When rock-salt ytterbium(II) sulfide is calculated with r2SCAN meta-GGA, the g(E_F) is 0.51 per eV per atom.

We ran r2SCAN meta-GGA on Ga₂PtSc₃ (P4/mmm) and found that its g(E_F) is 0.35 per eV per atom.

When SnCo₂Sc₅ (I4/mcm) is calculated with r2SCAN meta-GGA, the g(E_F) is 0.63 per eV per atom.

We ran r2SCAN meta-GGA on Y2Rh2Sn (C2/c) and found that its g(E_F) is 0.70 per eV per atom.

When MnZrGe₂ (P4/nmm) is calculated with r2SCAN meta-GGA, the g(E_F) is 0.36 per eV per atom.

When Ba2CaYSe4 (P2/m) is calculated with r2SCAN+rVV10, the g(E_F) is 0.25 per eV per atom.

When Zn₂MgY₃ (P4/mmm) is calculated with r2SCAN meta-GGA, the g(E_F) is 0.82 per eV per atom.

When AlAu₃ (Immm) is calculated with r2SCAN meta-GGA, the g(E_F) is 0.22 per eV per atom.